Calculated properties

[PBEsol, with HSE06's band energies] Nb3SBr4Cl3 [No. 156], carriers: electrons: acoustic phonon contribution to electron resistivity (to the nearest 5%) = 0.00 %, HSE06 electron DOS effective mass = 5.83 m₀
[PBEsol, with HSE06's band energies] 1T-ZrS2: acoustic phonon contribution to electron resistivity (to the nearest 5%) = 10 %, τm (electrons) = 12 fs, μn from full matrix elements, maximum over axes = 38 cm² V⁻¹ s⁻¹, n-type Seebeck coefficient magnitude predicted by that model for 10¹⁸ carriers/cm³ = 530 μV K⁻¹, HSE06 electron DOS effective mass = 2.07 m₀, electron mobility perpendicular to the c axis = 38 cm² V⁻¹ s⁻¹
[PBEsol, with HSE06's band energies] Si: acoustic phonon contribution to electron resistivity (to the nearest 5%) = 65 %, τm (electrons) = 240 fs, μn from full matrix elements, maximum over axes = 1500 cm² V⁻¹ s⁻¹, n-type Seebeck coefficient magnitude predicted by that model for 10¹⁸ carriers/cm³ = 430 μV K⁻¹, HSE06 electron DOS effective mass = 1.07 m₀, weighted electron mobility μ(m*_DOS/me)^(3/2) = 1700 cm² V⁻¹ s⁻¹
[PBEsol, with HSE06's band energies] GdFeO3-type ErAlO3: acoustic phonon contribution to electron resistivity (to the nearest 5%) = 5 %, τm (electrons) = 10 fs, μn from full matrix elements, maximum over axes = 13 cm² V⁻¹ s⁻¹, n-type Seebeck coefficient magnitude predicted by that model for 10¹⁸ carriers/cm³ = 550 μV K⁻¹, HSE06 electron DOS effective mass = 2.39 m₀, weighted electron mobility μ(m*_DOS/me)^(3/2) = 39 cm² V⁻¹ s⁻¹
[PBEsol, with HSE06's band energies] Mg2SnSiP4 [No. 82]: acoustic phonon contribution to electron resistivity (to the nearest 5%) = 15 %, τm (electrons) = 74 fs, μn from full matrix elements, maximum over axes = 320 cm² V⁻¹ s⁻¹, n-type Seebeck coefficient magnitude predicted by that model for 10¹⁸ carriers/cm³ = 350 μV K⁻¹, HSE06 electron DOS effective mass = 0.51 m₀, in-plane (basal) mobility of electrons in a uniaxial crystal = 320 cm² V⁻¹ s⁻¹
[PBEsol, with HSE06's band energies] ordered Mg0.75Zn0.25O [No. 221]: acoustic phonon contribution to electron resistivity (to the nearest 5%) = 0.00 %, τm (electrons) = 52 fs, μn from full matrix elements, maximum over axes = 290 cm² V⁻¹ s⁻¹, n-type Seebeck coefficient magnitude predicted by that model for 10¹⁸ carriers/cm³ = 290 μV K⁻¹, HSE06 electron DOS effective mass = 0.30 m₀, weighted electron mobility μ(m*_DOS/me)^(3/2) = 49 cm² V⁻¹ s⁻¹
[PBEsol, with HSE06's band energies] ZnTe [F-43m]: acoustic phonon contribution to electron resistivity (to the nearest 5%) = 5 %, τm (electrons) = 89 fs, μn from full matrix elements, maximum over axes = 1300 cm² V⁻¹ s⁻¹, n-type Seebeck coefficient magnitude predicted by that model for 10¹⁸ carriers/cm³ = 200 μV K⁻¹, HSE06 electron DOS effective mass = 0.12 m₀, percentage of hole resistivity due to acoustic phonon scattering (rounded to the nearest 5%) = 10 %
[PBEsol, with HSE06's band energies] BaZnOTe [P63mc]: acoustic phonon contribution to electron resistivity (to the nearest 5%) = 5 %, τm (electrons) = 23 fs, μn from full matrix elements, maximum over axes = 220 cm² V⁻¹ s⁻¹, n-type Seebeck coefficient magnitude predicted by that model for 10¹⁸ carriers/cm³ = 280 μV K⁻¹, HSE06 electron DOS effective mass = 0.25 m₀, percentage of hole resistivity due to acoustic phonon scattering (rounded to the nearest 5%) = 5 %
[PBEsol, with HSE06's band energies] Ca6SnO8 [No. 225]: acoustic phonon contribution to electron resistivity (to the nearest 5%) = 0.00 %, τm (electrons) = 30 fs, μn from full matrix elements, maximum over axes = 120 cm² V⁻¹ s⁻¹, n-type Seebeck coefficient magnitude predicted by that model for 10¹⁸ carriers/cm³ = 330 μV K⁻¹, HSE06 electron DOS effective mass = 0.41 m₀, weighted electron mobility μ(m*_DOS/me)^(3/2) = 32 cm² V⁻¹ s⁻¹
[PBEsol, with HSE06's band energies] CaMg2Sb2 [No. 164]: acoustic phonon contribution to electron resistivity (to the nearest 5%) = 15 %, τm (electrons) = 24 fs, μn from full matrix elements, maximum over axes = 180 cm² V⁻¹ s⁻¹, n-type Seebeck coefficient magnitude predicted by that model for 10¹⁸ carriers/cm³ = 450 μV K⁻¹, HSE06 electron DOS effective mass = 0.98 m₀, percentage of hole resistivity due to acoustic phonon scattering (rounded to the nearest 5%) = 0.00 %
[PBEsol, with HSE06's band energies] ordered In0.5Al0.5N [No. 26]: acoustic phonon contribution to electron resistivity (to the nearest 5%) = 25 %, τm (electrons) = 100 fs, μn from full matrix elements, maximum over axes = 880 cm² V⁻¹ s⁻¹, n-type Seebeck coefficient magnitude predicted by that model for 10¹⁸ carriers/cm³ = 260 μV K⁻¹, HSE06 electron DOS effective mass = 0.22 m₀, weighted electron mobility μ(m*_DOS/me)^(3/2) = 83 cm² V⁻¹ s⁻¹
[PBEsol, with HSE06's band energies] ZrGe2O6 [No. 162], carriers: electrons: acoustic phonon contribution to electron resistivity (to the nearest 5%) = 5 %, HSE06 electron DOS effective mass = 3.77 m₀